First-principles data

crystal	symmetry	system	functional	ionization energy [eV]
MoSTe	Imm2	2D form, 2 layers	HSE06 hybrid DFT	5.3
barium scandium copper selenide (BaScCuSe3)	P2_1/m	(010)-oriented surface, 8.0 Å film	r2SCAN meta-GGA	4.8
rubidium lithium bismuth chloride (RbLi2BiCl6)	R-3	(11-20)-oriented surface, 9.9 Å film	HISS	8.2
intermetallic RbNaTlBi	-	(11-20)-oriented film, about 11 Å thick (on the ordered crystal's own axes), with In for the outermost Na	GGA-PBEsol	3.5
silver chromium titanium selenide (Ag2Cr2TiSe6)	P-31m	(10-10)-oriented surface, 10.8 Å film	HSE06 hybrid DFT	5.6
Tl2GeF6	Fm-3m	(110) surface, 9.0 Å film	HSEsol	8.6
rubidium platinum hydride (Rb2PtH6)	Fm-3m	(110)-oriented surface, 11.9 Å film	HSE06 hybrid DFT	6.2
InAl2P2Sb (010)	Imm2	12.4 Å film	PBEsol+D3(BJ)	4.4